With HSE06, we obtain for the F–P complex (F_C–P_Si) in 4H-SiC (space group P6_3mc) (4H polytype, charge +1, spin 1/2, on the hexagonal site of Si and the quasi-cubic site of C, about C1 symmetry, nucleus: C with 1 P at 1.87 Å and 3 Si at 1.88 to 1.91 Å, 4.88 Å from the atom with the most spin) a smallest-magnitude principal value of the ¹³C hyperfine tensor of 28.2 MHz, a principal ¹³C hyperfine coupling constant of intermediate magnitude of 28.5 MHz, a ¹³C hyperfine tensor eigenvalue with the largest absolute value of 35.3 MHz and a core-polarization correction to the ¹³C Fermi-contact hyperfine coupling of -1.84 MHz.